Crystal & Space group & Case & Theory & Energy relative to the Cm order with 71% unlike pairs [meV/atom] \\
\hline
AlGaInAs$_3$ & Pmn2$_1$, no. 31 & - & DFT-LDA & -1.416 \\
AlGaInP$_3$ & Cm, no. 8 & 57% unlike-species pairs, Cm ordering & GFN1-xTB (tight binding) & 12.08 \\